{"compound": "IGZO", "space_group": "P2/m, no. 10", "system": "missing zinc atom (V_Zn), Ga and Zn ordered in rows, charge -1, spin 1/2, about Cs symmetry, nucleus: O with 2 Ga at 1.84 Å and 1 Zn at 2.16 Å, 3.06 Å from the atom with the most spin", "method": "HSE06", "remark": "this charge is never the stable one", "¹⁷O principal hyperfine coupling constant (smallest in magnitude) [MHz]": -0.17, "principal component of A(¹⁷O) with the second-largest magnitude [MHz]": -0.17, "largest-magnitude principal value of the ¹⁷O hyperfine tensor [MHz]": -15.8, "core spin-polarisation contribution to A_iso(¹⁷O) [MHz]": 4.27}
{"compound": "alpha-quartz SiO2", "space_group": "P3221", "system": "P on Si's site next to interstitial H, charge +1, spin 1/2, about C1 symmetry, nucleus: O with 1 P at 1.55 Å and 1 Si at 1.69 Å, 1.55 Å from the atom with the most spin", "method": "HSE06", "remark": "this charge is never the stable one", "¹⁷O principal hyperfine coupling constant (smallest in magnitude) [MHz]": -0.26, "principal component of A(¹⁷O) with the second-largest magnitude [MHz]": -1.37, "largest-magnitude principal value of the ¹⁷O hyperfine tensor [MHz]": -62.1, "core spin-polarisation contribution to A_iso(¹⁷O) [MHz]": 16.2}
{"compound": "baddeleyite-type hafnium oxide", "system": "interstitial nitrogen atom (Nᵢ), charge 0, spin 1/2, about C1 symmetry, nucleus: O with 3 Hf at 2.04 to 2.11 Å, 3.18 Å from the atom with the most spin", "method": "HSE06", "¹⁷O principal hyperfine coupling constant (smallest in magnitude) [MHz]": -0.97, "principal component of A(¹⁷O) with the second-largest magnitude [MHz]": -1.37, "largest-magnitude principal value of the ¹⁷O hyperfine tensor [MHz]": -3.98, "core spin-polarisation contribution to A_iso(¹⁷O) [MHz]": 0.55}
{"compound": "zinc oxide", "system": "tin-vacancy pair (Sn_Zn–V_Zn), charge +2, spin 1, about Cs symmetry, nucleus: O with 4 Zn at 1.95 to 1.99 Å, 3.02 Å from the atom with the most spin, mean of 2 alike", "method": "HSE06", "¹⁷O principal hyperfine coupling constant (smallest in magnitude) [MHz]": 0.84, "principal component of A(¹⁷O) with the second-largest magnitude [MHz]": 0.91, "largest-magnitude principal value of the ¹⁷O hyperfine tensor [MHz]": -7.84, "core spin-polarisation contribution to A_iso(¹⁷O) [MHz]": 2.40}
{"compound": "magnesium oxide", "system": "vacancy-hydrogen pair (V_Mg–Hᵢ), charge +1, spin 1, about Cs symmetry, nucleus: O with 5 Mg at 2.12 to 2.23 Å, 2.96 Å from the atom with the most spin", "method": "HSE06", "remark": "HSE06, which gave the structure, may spread the hole too far", "¹⁷O principal hyperfine coupling constant (smallest in magnitude) [MHz]": 31.6, "principal component of A(¹⁷O) with the second-largest magnitude [MHz]": 32.8, "largest-magnitude principal value of the ¹⁷O hyperfine tensor [MHz]": -128, "core spin-polarisation contribution to A_iso(¹⁷O) [MHz]": 45.3}
{"compound": "HZO", "space_group": "Pc, no. 7", "system": "aluminum on the hafnium site (Al_Hf), polar orthorhombic phase, Hf and Zr in alternate (001) planes, charge +1, spin 1, about C1 symmetry, nucleus: O with 1 Al at 1.94 Å, 1 Zr at 2.41 Å and 1 Hf at 2.57 Å, with the most spin", "method": "HSE06", "remark": "a lower, rearranged state exists", "¹⁷O principal hyperfine coupling constant (smallest in magnitude) [MHz]": 34.5, "principal component of A(¹⁷O) with the second-largest magnitude [MHz]": 39.3, "largest-magnitude principal value of the ¹⁷O hyperfine tensor [MHz]": -156, "core spin-polarisation contribution to A_iso(¹⁷O) [MHz]": 57.1}
{"compound": "sinoite (disilicon dinitride oxide)", "system": "missing nitrogen atom (V_N), charge -2, spin 1/2, about C1 symmetry, nucleus: O with 2 Si at 1.61 to 1.68 Å, 3.44 Å from the atom with the most spin", "method": "HSE06", "¹⁷O principal hyperfine coupling constant (smallest in magnitude) [MHz]": -6.36, "principal component of A(¹⁷O) with the second-largest magnitude [MHz]": -7.01, "largest-magnitude principal value of the ¹⁷O hyperfine tensor [MHz]": -15.0, "core spin-polarisation contribution to A_iso(¹⁷O) [MHz]": 1.81}
{"compound": "α-alumina", "space_group": "R3̄c, no. 167", "system": "germanium-vacancy pair (Ge_Al–V_Al), charge +1, spin 3/2, about C3 symmetry, nucleus: O with 4 Al at 1.86 to 2.04 Å, 2.28 Å from the atom with the most spin, mean of 3 alike", "method": "HSE06", "remark": "a state with opposed spins is lower; the ground state is unsure", "¹⁷O principal hyperfine coupling constant (smallest in magnitude) [MHz]": -2.87, "principal component of A(¹⁷O) with the second-largest magnitude [MHz]": -2.92, "largest-magnitude principal value of the ¹⁷O hyperfine tensor [MHz]": -28.9, "core spin-polarisation contribution to A_iso(¹⁷O) [MHz]": 7.08}